DFT results

## InAl₂Sb₃ [P1], zinc dopant on an aluminum site (site 4 of 4), 1 in 8
r²SCAN results
lattice constant a: 4.415 Å
lattice constant b: 7.722 Å
lattice constant c: 11.80 Å
mean distance from the doped site to its 4 nearest neighbours: 2.652 Å
change in volume per atom: -0.519 %

## Zn₄Se₂STe [Pm], neutral tellurium-on-selenium antisite defect (site 1 of 2), 32-atom cell, from the pure elements
PBEsol results
defect formation energy: 0.62 eV

## zinc-blende GaAs [F-43m], (110) surface, 12.1 Å film
r²SCAN results
ionization potential: 5.15 eV
measured: ionisation energy = 5.47 eV ((110) face, 300 K, photoelectric threshold)

## ullmannite-type PdSbS [P2₁3], germanium dopant on an antimony site, 1 in 8
PBE results
remark: doubtful
density of states within about 0.4 eV of the Fermi level: 0.409 states/eV per atom

## Cu₂Al₃(0001) [P-3m1], 10.0 Å film
PBEsol results
mean distance to the nearest neighbour: 2.477 Å
distance between the film's outermost nuclei: 8.456 Å
shortest distance between two atoms: 2.457 Å

## Si₅C₄Ge [Cm], bismuth dopant on a silicon site (site 2 of 5), 1 in 15
PBE+D3 results
density of states within about 0.4 eV of the Fermi level: 0.150 states/eV per atom

## HfCoNiSi₂ [I-4m2]
PBE results
elastic constant C13: 140.5 GPa
elastic constant C33: 300.5 GPa
elastic constant C44: 100.5 GPa
largest spin moment on one atom: 0.516 μB

## luzonite-type InGa₃N₄
GFN1-xTB (tight binding) results
bulk modulus: 93 GPa